Simulation summary

r2SCAN+rVV10 gives substitutional manganese on the aluminum site in ordered Ga₀.₅Al₀.₅Sb (P4̄m2, tetragonal) (ordered phase of the alloy) a unpaired electrons (charge 0) of 4, a unpaired electrons (charge -1) of 5, a local moment on the Mn atom (charge 0, in its PAW sphere) of 4.13 μB and a local moment on the Mn atom (charge -1, in its PAW sphere) of 4.22 μB.
HSE06 on r2SCAN geometries gives an In atom (bonded to 6 O at 2.08 to 2.23 Å) in a-InGaZnO (In:Ga:Zn = 4:1:1) (defect-free quenched configuration #5) (remark: such values missed their lab check, which had only other elements; a learned potential made the glass) a quadrupole coupling C_Q of ¹¹⁵In of 189 MHz.
DD-r2SCAN predicts that substitutional aluminum on the silicon site next to substitutional phosphorus on the silicon site in zircon (ZrSiO₄) (ground-state configuration in each charge state) (remark: not checked against measurements) has a lowest principal value of the elastic dipole (positive if it expands the crystal) (charge 0) of 3.5 eV, a middle principal value of the elastic dipole (positive if it expands the crystal) (charge 0) of 3.5 eV and a highest principal value of the elastic dipole (positive if it expands the crystal) (charge 0) of 6.3 eV.
r2SCAN+rVV10 predicts that layered hexagonal phase of AlN containing beryllium at 25% and germanium at 25% of the cation sites, constrained to stay flat (fully relaxed Al₂₄Be₁₂Ge₁₂N₄₈ supercell, one special quasi-random structure) has a mean Bader charge of Al of 2.52 e, a mean Bader charge of Be of 1.74 e, a mean Bader charge of Ge of 2.12 e and a mean Bader charge of N of -2.23 e.
r2SCAN+rVV10 gives a wurtzite-structured Al₀.₈₆B₀.₁₄N(0001) thin film with molybdenum-terminated MoN(0001) top and bottom electrodes shorted together (8 cation planes thick, ordered alloy with zigzag chains of the rarer cation, NiAs-type MoN strained to fit the film, single domain, planes counted from the interface that the polarization points away from) (remark: not checked against measurements; the electrode is strained by up to 6.4%; an interface reacted) a density of states at the Fermi level in cation plane 1 of 0.014 per eV per cation, a density of states at the Fermi level in cation plane 2 of 0.0014 per eV per cation, a density of states at the Fermi level in cation plane 3 of 0.00015 per eV per cation, a density of states at the Fermi level in cation plane 4 of 2.1e-05 per eV per cation, a density of states at the Fermi level in cation plane 5 of 3.8e-05 per eV per cation and a density of states at the Fermi level in cation plane 6 of 0.00033 per eV per cation.
r2SCAN + spin-orbit coupling gives LuCu2 (Imma) (remark: not checked against measurements) an electron-phonon coupling constant λ of 0.399, a transport electron-phonon coupling constant λ_tr (along a) of 0.432, a transport electron-phonon coupling constant λ_tr (along b) of 0.384, a transport electron-phonon coupling constant λ_tr (along c) of 0.411 and a logarithmic average phonon energy ω_log of 9.69 meV.
DFT-HSE06 gives a V_O complex with 2 N replacing 2 neighboring O, near the a-SiO₂/a-InGaZnO₄ interface (1.6 Å into the a-SiO₂ from interface 1) (remark: one site in one model) a net spin moment (charge state +5) of 1 μB and a largest Hirshfeld spin of one atom, on N (charge state +5) of 0.43 μB.
DFT-HSE06 gives the indium vacancy next to the oxygen vacancy in bixbyite indium oxide (In site with O coordination number 6 and average bond distance 2.19 Å, supercell moment 1 μB for charge 0, 0 μB for charge -1) (remark: one charge is never the lowest (negative U)) a transition level above valence band (0/-1) of 1.40 eV and a transition level below conduction band (0/-1) of 1.21 eV.
DFT-r2SCAN gives Ru migration by the vacancy mechanism in TiAl3 (I4/mmm) (starting from Ru on Al's site and a vacancy of Al, whose lowest pair has Ru moved to Ti's site) (remark: not checked against measurements; an upper bound; activation energies built on it missed their lab check) a migration barrier (within the (001) plane) of 1.78 eV, a upper bound on the migration barrier (in all three dimensions) of 2.37 eV and a top of the highest hop in which the guest moves (above the lowest guest-vacancy pair) of 1.68 eV.
G₀W₀@r2SCAN + r2SCAN relaxation energies gives substitutional platinum on the zinc site in ordered Mg₀.₁₂₅Zn₀.₈₇₅Se (F4̄3m, cubic) (alloy with ordered site occupancy, 4b crystallographic site with 4 adjacent selenium atoms, 2.47 Å away on average) (remark: spin-orbit coupling matters here, and is left out; less sure for a partly filled d or f shell; a charge may not be stable; the host's gap may be too narrow; not converged with the cell's size; not checked against measurements) a transition level above valence band (-1/-2) of 2.46 eV.
r2SCAN ΔSCF on r2SCAN+rVV10 geometries predicts that a surface O atom (bonded to H and Hf, and to Hf of the adsorbate; accepting an H bond from O, donating an H bond to O; 2.5 Å below the adsorbate-free surface's top heavy atom; one of 2 alike) beside the adsorbed product of the step O-H* + O-Hf(NMe2)3* → (O)2Hf(NMe2)2* + HNMe2 (earlier: Hf(NMe2)4 binds at O-H and loses NMe2 as HNMe2) on amorphous HfO2 with 6.7 OH per nm² (coverage 0.84 per nm²) (remark: its lab check passed, but had no case like this; one small patch, and a learned potential made the glass; the product may have lower forms) has a core-level O 1s binding energy (from the vacuum level of the adsorbate-free surface, calibrated to one measured line) of 535.91 eV, a core-level O 1s binding-energy shift (relative to the substrate's own line) of 1.57 eV, an initial-state part of the O 1s shift (relative to the substrate's own line) of 0.76 eV and a final-state (screening) part of the O 1s shift (relative to the substrate's own line) of 0.81 eV.
DFT-r2SCAN predicts that an In atom (bonded to 5 O and 1 H; to 6 O without the defect; 2.17 Å from the defect) at an O vacancy holding one H (charge +1; as H on metal; the missing O was bonded to 4 In; nearest metals In at 2.2 Å, In at 2.2 Å, In at 2.4 Å, In at 2.6 Å and In at 3.6 Å) in a-InGaO (In:Ga = 2:1) (remark: not checked against measurements; a learned potential made the glass; without the cell's charged background, about 0.2 eV higher per unit of positive charge; with the core hole its sign may differ) has an initial-state In 1s binding-energy shift (relative to its element's mean in the defect-free film) of 0.09 eV and an initial-state In 1s binding-energy shift (relative to the same atom without the defect) of 0.52 eV.
DD-PBE0 on HSE06 geometries predicts that In on Zr's site in monoclinic ZrO2 (P21/c) (charge 0, spin 1/2, about C1 symmetry, nucleus: Zr with 7 O at 2.09 to 2.20 Å, 2.09 Å from the atom with the most spin) (remark: a lower, rearranged state exists) has a quadrupole coupling eQVzz/h of ⁹¹Zr of -35.1 MHz and a net spin on the atom (in its Voronoi cell) of -0.018 electrons.
DFT-r2SCAN predicts that Ga_Hf defect near the interface between amorphous HfO₂ and the amorphous In₃GaZn₂O₈ beneath it (5.8 Å deep in the a-HfO₂ layer measured from interface 1, bonded to 6 O) (remark: one site in one model; shallow levels aren't counted) has a stable charge across the gap of amorphous In3GaZn2O8 of -1 e.
RPBE on rescaled r2SCAN geometries gives the Ti-H pair (Ti on Al's site and interstitial H) in Al (Fm-3m) (108-site supercell, 1.79 Å apart, sharing 4 host neighbours, H beside 5 Al) (remark: not checked against measurements) a binding energy (positive if they attract) of 0.290 eV.
DFT-HSE06 predicts that Ga on Al's site next to La on Al's site in alpha-Al2O3 (R-3c) (charge +1, spin 1/2, about C1 symmetry, nucleus: La with 10 O at 2.14 to 3.04 Å, part of the defect, 4.16 Å from the atom with the most spin) (remark: the isotropic part lacks core polarization) has a principal ¹³⁹La hyperfine value (smallest in size) of -5.31 MHz, a principal ¹³⁹La hyperfine value (middle in size) of -5.67 MHz and a principal ¹³⁹La hyperfine value (largest in size) of 114 MHz.